| Compound | Symmetry | Case | Functional | Result |
|---|---|---|---|---|
| As2S3 | P-1, No. 2 | +1.5% uniaxial deformation along [010], cell otherwise fixed | PET-MAD-S 1.6+D3(BJ) (machine-learned potential) | energy relative to the unstrained cell 0.518 meV/atom; uniaxial stress, positive in tension 0.414 GPa |
| chalcopyrite AgGaTe2 | - | +1% equibiaxial strain in (001) | PBEsol | energy relative to the unstrained cell 0.876 meV/atom; mean in-plane stress, positive in tension 0.507 GPa |